{"formula": "Rb2Na2ZrS3Se", "sg": "P1", "xc": "DFT (PBEsol)", "heat of formation [eV/atom]": -1.30}
{"formula": "aluminum monotelluride (AlTe)", "sg": "R3m", "case": "under 1.5 GPa", "xc": "MACE-MPA-0+D3(BJ) (machine-learned potential)", "average volume per atom [Å³/atom]": 29.0}